First-principles data

With Meep, on r2SCAN+rVV10, we obtain for In1 O6 Sb3 (P2_1/c, no. 14) (gap: own, wavelength: 193, period: 100, width: 30, height: 150) a wire grid polarizer transmission (193 nm) of 28 %. With Meep, on r2SCAN with the gap of HSE06, we obtain for Ba1 I1 K1 Rb1 Se3 Y1 (P2_1/m, no. 11) a wire grid polarizer transmission (193 nm) of 28 %.